orthorhombic Ag<sub>2</sub>GaSnSr [Imm2, orthorhombic], neutral Ga<sub>i</sub>, 25-atom simulation cell, with respect to the elemental phases by HSE (remark: doubtful: it includes the strain energy of another functional's geometry) => E<sub>f</sub> 1.23 eV
monoclinic AlAs<sub>4</sub>BGa<sub>2</sub> [Cm, monoclinic], neutral Cu<sub>i</sub>, 48-atom simulation cell, with respect to the elemental phases by GGA-PBEsol => E<sub>f</sub> 1.64 eV
orthorhombic InN<sub>4</sub>Sc<sub>3</sub> [Cmmm, orthorhombic], neutral V<sub>Sc</sub> (site 2 of 3), 32-atom simulation cell, with respect to the elemental phases by SevenNet-l3i5 (machine-learned potential) => E<sub>f</sub> 7.21 eV
CsLiTlBi [R3m], neutral Li vacancy, 32-atom cell, from the pure elements by vdW-DF (remark: doubtful: it includes the strain energy of another functional's geometry) => E<sub>f</sub> 1.05 eV
monoclinic As<sub>3</sub>Ga<sub>5</sub>In<sub>2</sub>P<sub>4</sub> [Cm, monoclinic], neutral V<sub>In</sub> (site 1 of 2), 28-atom simulation cell, with respect to the elemental phases by PET-OMAD-S+D3(BJ) (machine-learned potential) => E<sub>f</sub> 3.36 eV
tetragonal NpSi<sub>3</sub> [P4/mmm, tetragonal], neutral V<sub>Si</sub> (site 2 of 2), Np-rich environment, 32 atoms per supercell by MACE-MPA-0 (machine-learned potential) => E<sub>f</sub> 0.80 eV
IrPtSi [F-43m], neutral Pt vacancy, 48-atom cell, from the pure elements by PET-OMat-S (machine-learned potential) => E<sub>f</sub> 2.43 eV
orthorhombic Ga<sub>4</sub>InTe<sub>7</sub> [Pmn2<sub>1</sub>, orthorhombic], neutral V<sub>Te</sub> (site 3 of 4), 24-atom simulation cell, with respect to the elemental phases by PET-OMat-S (machine-learned potential) => E<sub>f</sub> 1.13 eV
monoclinic Ge<sub>2</sub>NiSr [P2/m, monoclinic], neutral Ni<sub>Ge</sub> (site 2 of 3), 32-atom simulation cell, with respect to the elemental phases by GGA-PBEsol => E<sub>f</sub> 0.98 eV
Pt3Cu2 [P4/m], neutral Pt vacancy (next to 6 Cu and 6 Pt), 30-atom cell, Pt-rich by TM (remark: doubtful: it includes the strain energy of another functional's geometry) => E<sub>f</sub> 1.83 eV
Ga5Al2P7 [R3m], neutral P-on-Ga antisite (site 4 of 5), 42-atom cell, from the pure elements by HSE (remark: doubtful: it includes the strain energy of another functional's geometry) => E<sub>f</sub> 3.28 eV
WMo2VS8 [P-6m2], neutral O interstitial, 36-atom cell, from the pure elements by r²SCAN+rVV10 => E<sub>f</sub> 0.97 eV
monoclinic Cd<sub>2</sub>O<sub>6</sub>Sn<sub>3</sub>Zn [Cm, monoclinic], neutral Cu<sub>i</sub>, 24-atom simulation cell, with respect to the elemental phases by MACE-MPA-0+D3(BJ) (machine-learned potential) => E<sub>f</sub> 1.05 eV
tetragonal Ga<sub>4</sub>PtSr<sub>2</sub>Zn<sub>3</sub> [P-4m2, tetragonal], neutral V<sub>Sr</sub>, 30-atom simulation cell, with respect to the elemental phases by SevenNet-0 (machine-learned potential) => E<sub>f</sub> 2.49 eV
trigonal Cd<sub>8</sub>S<sub>7</sub>Se [P3m1, trigonal], neutral V<sub>S</sub> (site 5 of 7), 48-atom simulation cell, with respect to the elemental phases by HSE (remark: doubtful: it includes the strain energy of another functional's geometry) => E<sub>f</sub> 3.02 eV
beta-NTa<sub>2</sub>, neutral H<sub>i</sub>, N-rich environment, 27 atoms per supercell by SevenNet-0 (machine-learned potential) => E<sub>f</sub> 0.64 eV
Ta5W2VC8 [Cm], neutral C vacancy (next to 2 Ta, 2 V and 2 W), 48-atom cell, from the pure elements by SevenNet-l3i5 (machine-learned potential) => E<sub>f</sub> -0.14 eV
rhombohedral As<sub>6</sub>In<sub>7</sub>N [R3m, rhombohedral], neutral V<sub>In</sub> (site 1 of 7), 42-atom simulation cell, with respect to the elemental phases by MACE-MPA-0 (machine-learned potential) => E<sub>f</sub> 2.83 eV
huntite-type B<sub>4</sub>Fe<sub>3</sub>LaO<sub>12</sub>, neutral V<sub>O</sub> (site 2 of 3), 40-atom simulation cell, with respect to the elemental phases by r²SCAN (remark: not the ground state; doubtful) => E<sub>f</sub> 4.45 eV
triclinic AlGaHgS<sub>3</sub>Se [P1, triclinic], neutral V<sub>Ga</sub>, 35-atom simulation cell, with respect to the elemental phases by r²SCAN => E<sub>f</sub> 4.83 eV
trigonal Hf<sub>2</sub>PtS<sub>4</sub>Se<sub>2</sub> [P3m1, trigonal], neutral Se<sub>S</sub> (site 1 of 4), 36-atom simulation cell, with respect to the elemental phases by optB88-vdW (remark: doubtful: it includes the strain energy of another functional's geometry) => E<sub>f</sub> 0.67 eV
HfTiVSe6, neutral Se vacancy (next to 1 Hf and 2 Ti) in a sheet, 27-atom cell, from the pure elements by SevenNet-l3i5 (machine-learned potential) => E<sub>f</sub> 1.32 eV
tetragonal C<sub>2</sub>N<sub>3</sub>Zr<sub>5</sub> [I4/mmm, tetragonal], neutral V<sub>C</sub>, 50-atom simulation cell, with respect to the elemental phases by r²SCAN+rVV10 => E<sub>f</sub> 1.63 eV
TaRuP [Pnma], neutral Ru-on-Ta antisite, 24-atom cell, from the pure elements by GGA-PBEsol => E<sub>f</sub> 1.37 eV
trigonal Na<sub>2</sub>Nb<sub>2</sub>SSe<sub>3</sub> [P3m1, trigonal], neutral V<sub>Se</sub> (site 3 of 3), 32-atom simulation cell, with respect to the elemental phases by LDA (remark: doubtful: it includes the strain energy of another functional's geometry) => E<sub>f</sub> 4.08 eV
YMn2Ga2C [P4/mmm], neutral Mn vacancy, 24-atom cell, from the pure elements by PET-OMat-S (machine-learned potential) => E<sub>f</sub> 2.09 eV
tetragonal CrTiV<sub>2</sub> [P4/mmm, tetragonal], neutral vanadium on the Cr site, 32-atom simulation cell, with respect to the elemental phases by GGA-PBEsol => E<sub>f</sub> 0.14 eV
Na3LuCl6 [R-3], neutral Cl interstitial, 30-atom cell, from the pure elements by r²SCAN (remark: doubtful: the cells may differ in a second way, such as a distortion that only some of them made, so their differences needn't come from the stated change) => E<sub>f</sub> 0.66 eV
monoclinic C<sub>3</sub>Mo<sub>5</sub>W [Cm, monoclinic], neutral V<sub>W</sub>, 36-atom simulation cell, with respect to the elemental phases by PET-OMat-S (machine-learned potential) => E<sub>f</sub> 2.35 eV
hexagonal Ga<sub>3</sub>IrTa<sub>2</sub> [P6<sub>3</sub>/mmc, hexagonal], neutral V<sub>Ir</sub>, 36-atom simulation cell, with respect to the elemental phases by N12 (remark: doubtful: it includes the strain energy of another functional's geometry) => E<sub>f</sub> 2.17 eV
monoclinic As<sub>3</sub>Ba<sub>2</sub>Cd<sub>2</sub> [C2/m, monoclinic], neutral V<sub>As</sub> (8-fold site), 42-atom simulation cell, with respect to the elemental phases by HSE (remark: doubtful: it includes the strain energy of another functional's geometry) => E<sub>f</sub> 1.92 eV
orthorhombic O<sub>4</sub>TiZn<sub>2</sub> [Imma, orthorhombic], neutral V<sub>Zn</sub> (6-fold site), 28-atom simulation cell, with respect to the elemental phases by PET-OMat-S+D3(BJ) (machine-learned potential) => E<sub>f</sub> 4.55 eV